With r2SCAN, we obtain for one impact of a neutral 50 eV Ar atom on Cl/Si(100)-(2×1) (two Cl per dimer, one on each atom) (incident at 55° from the normal, on a line that passes 0.91 Å from Cl 1.9 Å above the top and 1.65 Å from Si 1.2 Å below the top, slab at 0 K) (remark: not checked against measurements; a longer run might end differently; one trajectory, not a mean) a residual energy change ΔE (relaxed slab and departed species at rest minus unperturbed slab and free projectile) of 4.10 eV.